Simulation summary

| compound | space group | system | method | remark | result |
|---|---|---|---|---|---|
| HfN (hafnium nitride) | No. 194 | neutral nitrogen interstitial, 36-atom cell, N-rich growth conditions | PET-MAD-S 1.6 (machine-learned potential) | - | formation enthalpy 3.54 eV |
| BaRhPd2Ga4 | No. 166 | (11-20)-oriented surface, 10.6-Å-thick slab | hybrid DFT (HSE06) | - | D(E) averaged from about 0.2 eV below to about 0.2 eV above EF 0.499 states/eV per atom |
| Nb2Te | No. 12 | iodine-for-tellurium substitution (site 2 of 2), 1 out of 12 | BLYP | doubtful: it includes the strain energy of another functional's geometry | substitutional energy 0.97 eV |
| BSiPN4 | No. 146 | neutral silicon on the phosphorus site, 49-atom supercell, elemental reference states | DFT (r2SCAN) | - | formation enthalpy 0.56 eV |